compound & case & theory & zero-point energy E$_{ZP}$ [eV] \\
\hline
gaseous S3⁺ & doublet, rearranged, cation of: trisulfur & ωB97X-D3(BJ) & 0.095 \\
gaseous Mo(SiH3)F5⁺ & doublet, rearranged, cation of: pentafluoro(silyl)molybdenum & ωB97X-D3(BJ) & 1.045 \\
gaseous GaEtCl⁺ & singlet, cation of: chloro(ethyl)gallium & ωB97X-D3(BJ) & 1.828 \\
gaseous Pt(allyl)2⁺ & doublet, cation of: bis(allyl)platinum & ωB97X-D3(BJ) & 3.896 \\